Simulation summary

Compound  Symmetry  Theory  Remark  Result
LaAuIn₅  P4/mmm  SevenNet-l3i5 (machine-learned potential)  -  elastic stiffness c44 8.82 GPa; Poisson's ratio from the Hill-averaged bulk and shear moduli 0.414; longitudinal acoustic velocity (polycrystalline average) 2.960 km/s; isotropic aggregate VS 1.131 km/s; Debye characteristic temperature from elastic data 128.4 K
Ga₅B₂As₄Sb₃  R3m  SevenNet-l3i5 (machine-learned potential)  -  elastic stiffness c44 19.34 GPa; Poisson's ratio from the Hill-averaged bulk and shear moduli 0.353; Vickers hardness HV from an empirical formula 3.151 GPa; longitudinal acoustic velocity (polycrystalline average) 4.138 km/s; isotropic aggregate VS 1.972 km/s; Debye characteristic temperature from elastic data 232.6 K
NaLaSn₂O₆  R3  SevenNet-l3i5 (machine-learned potential)  doubtful: the cell is unstable against strain in DFT  elastic stiffness c44 44.31 GPa; Poisson's ratio from the Hill-averaged bulk and shear moduli 0.308; longitudinal acoustic velocity (polycrystalline average) 5.637 km/s; isotropic aggregate VS 2.969 km/s; Debye characteristic temperature from elastic data 417.0 K
V4NbB4  I4/m  PET-OMat-S (machine-learned potential)  -  elastic stiffness c44 88.65 GPa; Poisson's ratio from the Hill-averaged bulk and shear moduli 0.223; longitudinal acoustic velocity (polycrystalline average) 8.101 km/s; isotropic aggregate VS 4.838 km/s; Debye characteristic temperature from elastic data 711.7 K
HfVCN  P-6m2  PET-MAD-S 1.6 (machine-learned potential)  -  elastic stiffness c44 132.3 GPa; Poisson's ratio from the Hill-averaged bulk and shear moduli 0.240; longitudinal acoustic velocity (polycrystalline average) 6.754 km/s; isotropic aggregate VS 3.949 km/s; Debye characteristic temperature from elastic data 599.0 K
Li3InAl2S6  I-4  PET-MAD-S 1.6 (machine-learned potential)  -  elastic stiffness c44 33.09 GPa; Poisson's ratio from the Hill-averaged bulk and shear moduli 0.289; longitudinal acoustic velocity (polycrystalline average) 5.406 km/s; isotropic aggregate VS 2.943 km/s; Debye characteristic temperature from elastic data 355.2 K
La2PbSnO6  R-3  PET-OMAD-S (machine-learned potential)  -  elastic stiffness c44 27.10 GPa; Poisson's ratio from the Hill-averaged bulk and shear moduli 0.350; longitudinal acoustic velocity (polycrystalline average) 4.392 km/s; isotropic aggregate VS 2.109 km/s; Debye characteristic temperature from elastic data 276.7 K
Ag2Cu2TiS4  I-42m  PET-MAD-S 1.6 (machine-learned potential)  -  elastic stiffness c44 13.58 GPa; Poisson's ratio from the Hill-averaged bulk and shear moduli 0.351; longitudinal acoustic velocity (polycrystalline average) 4.325 km/s; isotropic aggregate VS 2.072 km/s; Debye characteristic temperature from elastic data 255.9 K
K2Ta2SeS3  P3m1  PET-OMat-S (machine-learned potential)  -  elastic stiffness c44 40.12 GPa; Poisson's ratio from the Hill-averaged bulk and shear moduli 0.246; longitudinal acoustic velocity (polycrystalline average) 4.606 km/s; isotropic aggregate VS 2.673 km/s; Debye characteristic temperature from elastic data 320.8 K
Cu2GeSiAs4  I-42m  PET-MAD-S 1.6 (machine-learned potential)  -  elastic stiffness c44 52.95 GPa; Poisson's ratio from the Hill-averaged bulk and shear moduli 0.309; longitudinal acoustic velocity (polycrystalline average) 4.778 km/s; isotropic aggregate VS 2.510 km/s; Debye characteristic temperature from elastic data 304.2 K
Eu₃Sn₂Se₂Te₃  R3m  MACE-MPA-0 (machine-learned potential)  -  elastic stiffness c44 30.95 GPa; Poisson's ratio from the Hill-averaged bulk and shear moduli 0.264; longitudinal acoustic velocity (polycrystalline average) 3.259 km/s; isotropic aggregate VS 1.845 km/s; Debye characteristic temperature from elastic data 192.1 K
MnPt5Fe2  I4/mmm  PET-OMat-S (machine-learned potential)  not the ground state  elastic stiffness c44 105.6 GPa; Poisson's ratio from the Hill-averaged bulk and shear moduli 0.328; longitudinal acoustic velocity (polycrystalline average) 4.381 km/s; isotropic aggregate VS 2.217 km/s; Debye characteristic temperature from elastic data 302.5 K